Calculated properties

compound	space group	functional	result
Cu3TlS2	C2/m	DFT-r2SCAN	hole effective mass along [010] 0.26 m_0; hole effective mass along [001] 4.5 m_0; m_h* normal to the bc plane 28 m_0
Pd3CuF9	Cc	DFT-r2SCAN	hole effective mass along [010] 17 m_0; m_h at 8° to [100] 24 m_0
RhCuGeS4	Imma	DFT-r2SCAN	hole effective mass along [010] 0.57 m_0; hole effective mass along [001] 1.0 m_0; hole effective mass along the a axis 1.7 m_0
NaAuC2	P4/mmm	DFT-r2SCAN	basal-plane hole effective mass 0.88 m_0; hole effective mass along [001] 0.78 m_0